Simulation summary

Crystal & Method & Distance to the nearest Mg atom (at its lowest site) [Å] & Height above the clean surface's outermost atom (at its lowest site) [Å] & Magnitude of its Hirshfeld spin moment (at its lowest site) [μB] \\
\hline
Cr monomer on Mg(0001) & r2SCAN+rVV10 & 2.81 & 2.00 & 4.88 \\